Simulation summary

compound; functional; remark; 298 K reaction enthalpy [eV]
MoCl4/SiH4 process for Mo, MoCl4(g) + 2 SiH4(g) → Mo(s) + 2 SiCl2(g) + 4 H2(g); ωB97M-V with measured sublimation enthalpies; this method missed its lab check; -0.88
reaction RuCp2(g) + 5 N2H4(g) → Ru(s) + 10 HCN(g) + 10 H2(g); CCSD(T) with measured sublimation enthalpies; -; 6.24